Calculated properties

Crystal  Method  vL [km/s]  Transverse sound velocity [km/s]  θ_Debye [K]  experiment
AlB2-type MgB2  BEEF-vdW  10.9  6.78  1019  Debye temperature 965 K (polycrystal, calorimetric)